Simulation summary

r²SCAN+rVV10 run on MoWOBr₇ (P1) finished: density ρ = 4.69 g/cm^3, E_hull (compound itself excluded from the hull) = 31 meV atom⁻¹, atomization energy per atom = 3.64 eV per atom
r²SCAN+U run on Fe₂CoO₂F₄ (P2₁/c) finished: atomic volume = 11 Å3/atom
HSEsol run on GaTlF₄ (P4/mbm) finished: atomic volume = 15 Å3/atom
DFT-PBE run on Sn (C2/m) finished: density ρ = 5.48 g/cm^3, E_hull (compound itself excluded from the hull) = 37 meV atom⁻¹, atomization energy per atom = 3.13 eV per atom, density of states at the Fermi level = 0.14 per eV per atom; vs observed: Sn (phase not stated): density 7.3 g/cm³ (293 K, higher of two allotrope values); Sn (tetragonal, I41/amd): cohesive energy 3.14 eV per atom
RPBE against the same mixture run on Ru4Pt4Sb (Cmmm), compare: mixture finished: RPBE energy relative to the mixture of competing phases = 36 meV atom⁻¹
hybrid DFT (HSE06) run on Mn₂NiLi₃F₁₂ (I4₁md) finished: density ρ = 3.54 g/cm^3
DFT (r2SCAN) run on CdRhTi₄ (P4/mmm) finished: ΔEf = -0.4 eV per atom
DFT (r2SCAN) run on NiCsO₃ (P6₃/mmc) finished: magnetic moment per atom = 0.2 μ_B/atom